{"formula": "anatase (TiO₂)", "xc": "r2SCAN meta-GGA", "compression modulus [GPa]": 197, "observed": "bulk modulus 183 GPa (anatase)"}
{"formula": "ZnRh₂Mo", "sg": "P4/mmm", "xc": "PET-OMat-S (machine-learned potential)", "compression modulus [GPa]": 203}
{"formula": "Sn₂RhRuBa₂", "sg": "P4̄m2", "xc": "DFT (PBEsol)", "compression modulus [GPa]": 39}
{"formula": "AuIrTi₄", "sg": "P4/mmm", "xc": "DFT (PBEsol)", "compression modulus [GPa]": 168}